DFT results

Cs2SCl2Br4 (I4/mmm) by WC → conduction-band effective mass 0.59 m_0